Computed values

Formula & Space group & System & Theory & Remark & Result & expt. \\
\hline
tetragonal Sc$_{2}$O$_{2}$Te & No. 139 & - & PBEsol & - & lowest zone-center optical phonon frequency (negative if imaginary) 65.44 cm-1 & - \\
AlB2-type YB$_{2}$ & - & -0.75% strain applied along the [1-100] axis & PBE & - & density of electronic states g(E) within roughly 0.2 eV on either side of the Fermi level 0.319 states/eV per atom; ⟨v$_{F}$⟩ 6.125 10⁵ m/s & - \\
tetragonal Tl$_{12}$NFBr$_{8}$ & No. 83 & - & PBE & - & V/N 34.2 Å3/atom & - \\
FeB-type HfSi & No. 62 & - & PET-OMat-S (machine-learned potential) & - & formation energy from the elements -0.81 eV per atom & formation enthalpy -142 kJ/mol (298 K) \\
orthorhombic GdPt$_{2}$AgZn$_{2}$ & No. 44 & (001) biaxial strain, ε = +2.4% & PBE & - & unit-cell parameter a 5.387 angstrom; cell parameter along the b axis 5.699 angstrom; unit-cell parameter c 7.062 angstrom; mass density 12.04 g/cm3; mean distance to the closest neighbouring atom 2.705 angstrom; minimum first-shell distance around Zn 2.611 angstrom & - \\
Mn2VNbO6 & R3 & - & PBEsol & not the ground state & formation energy from the elements -2.04 eV per atom & - \\
trigonal SnNbMoSe$_{6}$ & No. 156 & - & vdW-DF-cx & - & V/N 22.7 Å3/atom & - \\
CuMnSe2 & P3m1 & - & PET-OMat-S (machine-learned potential) & - & Hill shear modulus 7.14 GPa; Young's modulus (Voigt–Reuss–Hill average) 20.59 GPa; second-order elastic constant C$_{11}$ 76.04 GPa; second-order elastic constant C$_{12}$ 54.83 GPa; second-order elastic constant C$_{13}$ 44.49 GPa; second-order elastic constant C$_{33}$ 95.81 GPa & - \\